DFT results

Formula, Symmetry, Theory, Unscreened Drude ħω_p [eV], Lowest bare plasma energy over all polarisations [eV], Energy of the lowest-lying plasmon [eV], Total solar absorptance of an opaque surface [%], Fraction of daylight transmitted by a 10-nm-thick film [%], Width of the photon-energy range with hyperbolic dispersion [eV]
tetragonal niobium ruthenium rhodium germanide (NbRuRhGe), I-4m2, DFT (r2SCAN), 2.96, 2.33, 22.06, 44, 15, 0.00